DFT results

Calculations on the reaction Hf-O + NH3 → Hf-NH2 + H-O of one molecule with one Hf-O bond in glassy HfO₂ (one typical site with d(Hf–O) = 2.2 Å, CN(attacked Hf) = 6 O, CN(leaving O) = 4 Hf, ∠Hf–O–Hf = 99°, 102° and 105° to this bond) with rev-vdW-DF2 on r2SCAN+rVV10 geometries (remark: barely checked against measurements; a learned potential made the glass; other bonds change too; probably about 0.2 eV too low, to judge by coupled cluster on molecules; the search is unsure in glasses with a metal; the attacked bond doesn't fully break) yield a saddle-point energy (isolated molecule + pristine glass taken as zero) of 2.52 eV.
With r2SCAN+rVV10, we obtain for the reaction [C5H9O2]* + HfCp(NMe2)3 → NMe2* + [C5H9O2]Hf(C5H5)(NMe2)2 (HfCp(NMe2)3 = (cyclopentadienyl)tris(dimethylamido)hafnium) at a full inhibitor layer of pivalic acid (bound by tBuCOOH + NH2* → C5H9O2* + NH3; 3.4 per nm²) on amorphous Si3N4 with 4.3 NH2 and 4.3 NH per nm² (1.16 nm² cell) (remark: not checked against measurements; from a constrained structure, not a true saddle; its edge-sharing tetrahedra may be unusually reactive; one patch of a glass that a learned potential made; other bonds change too; the slab has a lower form) a saddle-point energy relative to the isolated reactants of 5.83 eV and an activation energy from the adsorbed state of 6.58 eV.
With ωB97M-V//r2SCAN+rVV10, we obtain for the reaction O-H* + Mo(NtBu)2(NMe2)2 → O-Mo(NtBu)2(NMe2)* + HNMe2 (Mo(NtBu)2(NMe2)2 = bis(tert-butylimido)bis(dimethylamido)molybdenum) at a full inhibitor layer of acetic acid (bound by AcOH + OH* → C2H3O2* + H2O; 3.4 per nm²), less one molecule per cell, on a-SiO₂ with a surface OH coverage of 4.1 per nm² (surface cell area 1.45 nm²) (remark: not checked against measurements; an unconfirmed saddle; one patch of a glass that a learned potential made; the slab has a lower form) a saddle-point energy relative to the isolated reactants of -0.80 eV and an activation energy from the adsorbed state of 0.26 eV.
With rev-vdW-DF2//r2SCAN+rVV10, we obtain for the reaction [C2H3O2]* + MoO2Cl2 → Cl* + [C2H3O2]MoO2Cl* at a full inhibitor layer of acetic acid (bound by AcOH → C2H3O2* + ½ H2; 7.6 per nm²), less one molecule per cell, on clean (0001) surface of ruthenium (surface cell area 1.57 nm²) (remark: not checked against measurements; the top may be a constrained point on the way into the layer) a saddle-point energy relative to the isolated reactants of -0.38 eV.
Calculations on the reaction MoCl5 → MoCl4* + Cl* at a full inhibitor layer of butanethiol (bound by BuSH → C4H9S* + ½ H2; 6.1 per nm²), less one molecule per cell, on bare Cu(111) (1.48 nm² cell) with r2SCAN+rVV10 (remark: not checked against measurements; includes a rearrangement of the surface; the inhibitors move aside, over an unknown barrier; the top may be a constrained point on the way into the layer) yield a saddle-point energy relative to the isolated reactants of -1.33 eV and a ΔETS = ETS(with inhibitor) − ETS(without inhibitor), best site on each surface of 2.25 eV.
Calculations on the reaction HfCp(NMe2)3 → C11H22HfN3* + H* (by C-H scission; HfCp(NMe2)3 = (cyclopentadienyl)tris(dimethylamido)hafnium) at a full inhibitor layer of butanoic acid (bound by nPrCOOH → C4H7O* + O* + ½ H2; 4.0 per nm²), less one molecule per cell, on bare W(110) (1.48 nm² cell) with r2SCAN+rVV10 (remark: not checked against measurements) yield a saddle-point energy relative to the isolated reactants of -0.76 eV, an activation energy from the adsorbed state of 1.02 eV, a ΔETS = ETS(with inhibitor) − ETS(without inhibitor), best site on each surface of 2.45 eV and a reaction energy before product desorption, relative to the separated reactants of -1.64 eV.
With r2SCAN+rVV10, we obtain for the reaction [C2H5S]* + Mo(CO)6 → [C2H5S]Mo(CO)5* + CO at a full inhibitor layer of ethanethiol (bound by EtSH + OH* → C2H5S* + H2O; 4.5 per nm²), less one molecule per cell, on amorphous Al2O3 with 7.2 OH per nm² (1.11 nm² cell) (remark: not checked against measurements; one patch of a glass that a learned potential made; the slab has a lower form) a saddle-point energy relative to the isolated reactants of 0.59 eV, an activation energy from the adsorbed state of 1.28 eV, a reaction energy before product desorption, relative to the separated reactants of -0.03 eV and an energy of the separated products relative to the separated reactants of 0.19 eV.
With rev-vdW-DF2//r2SCAN+rVV10, we obtain for the reaction MoCl5 → MoCl4* + Cl* at a full inhibitor layer of isopropanol (bound by iPrOH → C3H7O* + ½ H2; 3.9 per nm²), less one molecule per cell, on clean (110) surface of molybdenum (surface cell area 1.54 nm²) (remark: not checked against measurements; an unconfirmed saddle; the inhibitors move aside, over an unknown barrier) a saddle-point energy relative to the isolated reactants of -5.73 eV.